At the HISS level, a single nitrogen vacancy near the interface of fully strained Al0.25Ga0.75N on (0001)-oriented GaN (4.2 Å into the GaN from interface 1, the Ga face, (0001), of GaN against Al0.25Ga0.75N, at a site bonded to 4 Ga, Fermi level at the VBM of GaN, against N2 molecules) (remark: one site in one model; not checked against measurements) shows a formation energy (q = +3) of -0.71 eV, a formation energy (q = +2) of 0.23 eV, a formation energy (q = +1) of 1.09 eV, a formation energy (q = 0) of 4.71 eV and a formation energy (q = -1) of 8.38 eV.
According to LAK on r2SCAN geometries, an In atom (bonded to 5 O; to 6 O without the defect; 2.60 Å from the defect) at an O vacancy holding two H (charge +2; as one H on metal and a hydroxyl; the missing O was bonded to 2 In, 1 Ga and 1 Zn; nearest metals Zn at 1.9 Å, In at 2.2 Å, Ga at 2.4 Å, In at 2.6 Å and Zn at 3.2 Å) in amorphous phase of In-Ga-Zn-O with 2:1:2 cation stoichiometry (remark: such values missed their lab check, which had only other elements; a learned potential made the glass) has a C_Q (e²qQ/h) of ¹¹⁵In of -179 MHz.
At the DD-RSH-CAM level, a substitutional potassium impurity at the zirconium site in monoclinic zirconia (No. 14) (remark: the carriers may be the host's own; a charge may not be stable; a further charge may be stable) shows a highest thermodynamically stable charge state of 1 e.
According to DFT (r2SCAN), diffusion of the interstitial C along the Σ5 (310)[001] symmetric tilt grain boundary in CsCl-type RhAl (remark: not checked against measurements) has a diffusion barrier along [001] of 0.67 eV, a diffusion barrier along [1-30] of 2.12 eV, an excess migration barrier over bulk for the easiest direction of 0.11 eV and a migration barrier in the easiest direction minus the bulk's, plus the segregation energy of -2.86 eV.
According to r2SCAN+rVV10, the reaction SiMe3(NEt2) → C7H18NSi* + H* (by C-H scission, with the H going to the surface's N; SiMe3(NEt2) = (diethylamino)trimethylsilane) on clean TiN(100) (1.16 nm² cell) (remark: not checked against measurements) has a final-state energy with products adsorbed, relative to reactants at infinite separation of -0.10 eV.
At the r2SCAN+rVV10 level, a surface Ru atom (bonded to O and 9 Ru, and to C of the adsorbate; 1.0 Å below the adsorbate-free surface's top heavy atom) beside the adsorbed product of the step Ru(EtCp)2 → C14H17Ru* + H* (Ru(EtCp)2 dissociates at a C-H bond of an ethyl's CH3) on (2×2)-O_hcp/Ru(0001) at θ_O = 0.25 (coverage 0.99 per nm²) (remark: the product may have lower forms) shows a bonded Ru–O distance of 2.04 Å, a minimum Ru–Ru bond length of 2.54 Å, a max. Ru-Ru bond distance of 2.88 Å and a ruthenium–carbon bond distance to the adsorbate of 2.18 Å.
At the rev-vdW-DF2//r2SCAN+rVV10 level, the reaction Si3H8(g) → Si2H5* + SiH3* (dissociative adsorption; the two halves go to facing atoms of two dimer rows) at whichever two nearby dimer atoms give the lowest path (bare Si and bare Si) on clean Si(001)-(2×1) (2.36 nm² cell) (remark: not checked against measurements; a state with two lone dangling bonds may have a lower, spin-polarized form) shows a reaction energy ΔE, separated reactants → product of -2.04 eV.
At the r2SCAN+rVV10 level, an unsupported 6-cation-layer Hf0.5Zr0.5O2 (110) slab cleaved from the tetragonal P42/nmc phase (indexed on a 3.6 × 3.6 × 5.2 Å cell, Hf and Zr in alternate planes, with 2 NH3 taken up on each face per 26 Å² cell) (remark: not checked against measurements; it may have no barrier to the lower form; only metastable) shows a surface relaxation of the metal-layer spacing d_1,2 compared with the bulk crystal (first layer outermost, mean of both surfaces) of -1.5 %, a surface relaxation of the metal-layer spacing d_2,3 compared with the bulk crystal (first layer outermost, mean of both surfaces) of 0.6 % and a surface relaxation of the metal-layer spacing d_3,4 compared with the bulk crystal (first layer outermost, mean of both surfaces) of 0.0 %.
According to DFT (r2SCAN), the coincidence interface of Cu(111) with C-terminated 3C-SiC(-1-1-1) (matched at 13:9 surface cells, rotated by 13.9°, SiC strained by -1.4% and -1.4%) (remark: this method missed its lab check; an idealized interface) has a Wad of 3.07 J/m².
According to PBE0-D3(BJ)//ωB97X-D3(BJ), the reaction AlCl2(SH)(g) + e⁻ → AlCl2⁺(g) + SH(g) + 2e⁻ (remark: not checked against measurements) has a 0 K thermochemical threshold energy of 11.81 eV.
According to scalar-relativistic r2SCAN, an isolated pair of neutral Hg and Tl atoms (lowest electronic state found, spin-unrestricted) has an expectation value of S² at a separation of 0.45 Å of 0.75, an expectation value of S² at a separation of 0.5 Å of 0.75, an expectation value of S² at a separation of 0.6 Å of 3.75, an expectation value of S² at a separation of 0.7 Å of 0.76, an expectation value of S² at a separation of 0.8 Å of 0.75 and an expectation value of S² at a separation of 0.9 Å of 0.75.
At the HISS level, missing O atom near the interface of amorphous HfO2 with amorphous InGaZn4O7 (6.7 Å into the amorphous InGaZn4O7 from interface 1, at a site bonded to 2 Ga + 1 Zn) (remark: one site in one model; shallow levels aren't counted; a lower structure may be missing) shows a stable charge state q for any EF in the a-InGaZn4O7 gap of 2 e.
According to B2GP-PLYP-D3(BJ)//ωB97X-D3(BJ), gaseous CoH(chd)⁻ (quartet, anion of: (1,3-cyclohexadiene)hydridocobalt) (remark: the doublet is spin-contaminated, so the true gap may differ much; a ground state's spin is unsure) has a change in electronic energy from quartet to doublet of -0.34 eV.
At the DFT-PBEsol level, a pseudomorphic V film on the bare W-terminated WC(0001) surface (remark: the same calculation in r2SCAN+rVV10 missed its lab check on wetting) shows an incremental formation energy per atom of layer 1 vs. unstrained bulk metal (negative values indicate wetting) of 0.43 eV, an energy per atom to add ML 2, referenced to strain-free bulk metal of -0.26 eV, an energy per atom to add ML 3, referenced to strain-free bulk metal of 0.25 eV and a surface energy change Δγ at 1 ML, with the film metal referenced to its bulk of 0.94 J/m².
At the ωB97X-D3(BJ) level, gaseous MnCp2⁻ (singlet, anion of: bis(cyclopentadienyl)manganese) shows a zero-point energy of 4.561 eV.
At the hybrid DFT (HSE06) level, a substitutional arsenic impurity at the sulfur site in zinc-blende cadmium sulfide (No. 216) shows a nearest-neighbour distance dNN of As (neighbour: S), charge +5 of 2.26 Å, a Δr(As) from the lattice site, q = +5 of 2.23 Å, a nearest-neighbour distance dNN of As (neighbour: S), charge +3 of 2.28 Å, a Δr(As) from the lattice site, q = +3 of 1.68 Å, a nearest-neighbour distance dNN of As (neighbour: S), charge +1 of 2.35 Å and a Δr(As) from the lattice site, q = +1 of 0.70 Å.